DFT results

formula  symmetry  case  theory  remark  result
Cd4HgS3Te2  Cm  (010) surface, 4.3 Å film  GGA-PBEsol  -  surface energy 0.25 J/m²
Mn6Al11Tl  C2/m  close pair  PBEsol+DMFT  not the ground state  largest lasting moment of a d shell in the paramagnet 2.293 μB; largest instantaneous moment of a d shell 2.796 μB
Pd7Au5  C2/m  (100) surface, 19.2 Å film  r2SCAN+rVV10+SOC  -  density of states within about 0.2 eV of the Fermi level 1.158 states/eV per atom
(100) Ta2Al3 surface  #43  9.1 Å thick  r²SCAN  -  surface energy 1.76 J/m²
ordered Mg0.625Cd0.125Hg0.25Se  #8  -  GGA-PBEsol  -  volume 27.1 Å³ per atom
ordered Sc0.5Al0.5N  #6  neutral V(Al) (site 4 of 4), 32-atom simulation cell  GGA-PBEsol  doubtful: the moment doesn't fit the electron count, so bands are partly filled on this k-mesh  net spin moment of the cell 2.506 μB; largest spin moment on one atom 0.509 μB
(11-20) YNi4ZnSn2 surface  #166  10.5 Å thick  GGA-PBEsol  -  work function 4.41 eV
BaPdCl4  #60  Ga(Pd), substitution level 1/4  r²SCAN  -  computed widest gap near the Fermi level 0.819 eV; computed gap between filled and empty levels 0.360 eV
Y4ScS5  #139  -  BEEF-vdW  -  density of states within about 0.4 eV of the Fermi level 0.503 states/eV per atom
W9NiSi6  #5  neutral Si(W) (15-fold site), 32-atom simulation cell  r²SCAN  -  mean outward shift of the defect site's first shell of neighbours -0.004 Å; largest shift of a host atom 0.194 Å
MgTaGe  #129  -  r²SCAN  -  volume 18.6 Å³ per atom
Ag7In3  #12  -  HISS  -  density of states within about 0.2 eV of the Fermi level 0.222 states/eV per atom
(001) TiNiP surface  #62  10.3 Å thick  HSE  -  density of states within about 0.2 eV of the Fermi level 0.512 states/eV per atom
YZnSn2  -  (100)-oriented film, thickness ≈ 9 Å  HISS  -  work function 3.96 eV
Si2C  #10  -  BLYP  doubtful: it includes the strain energy of another functional's geometry  formation energy 0.23 eV per atom
HfZr3Nb  P-1  (010) surface, 21.0 Å film  HSE  -  work function 3.75 eV
(100) FePt2Ga surface  #139  3.9 Å thick  PBEsol+DMFT  -  largest lasting moment of a d shell in the paramagnet 2.905 μB; largest instantaneous moment of a d shell 3.009 μB
SrAuSi  P63/mmc  neutral Si-on-Au antisite, 24-atom cell  DFT-LDA  doubtful  density of states within about 0.4 eV of the Fermi level 0.443 states/eV per atom
(100) SrMg2InGe surface  #107  6.8 Å thick  r²SCAN  -  work function 3.49 eV
Ga5Al2Sb7  Cm  Sn substituting for Ga (site 5 of 5), 1 in 15  r²SCAN  doubtful: it includes the strain energy of another functional's geometry  substitution energy 1.06 eV
(10-10) NiWP2 surface  #194  14.4 Å thick  DFT-LDA  doubtful: it includes the strain energy of another functional's geometry  surface energy 2.23 J/m²
FePd5  -  (010) film, about 11 Å thick, with Ni for the outermost Pd  GGA-PBEsol  -  mean distance to the nearest neighbour 2.529 Å; height between the outermost atoms 8.855 Å; distance from a replaced site to the nearest atom of the rest of the film 2.432 Å
Sc5Ru4Ga  #123  -  GGA-PBEsol  -  density of states within about 0.2 eV of the Fermi level 0.675 states/eV per atom
HgSnAs2  #122  Sb(Sn), substitution level 1/8  HSE  -  substitution energy 1.08 eV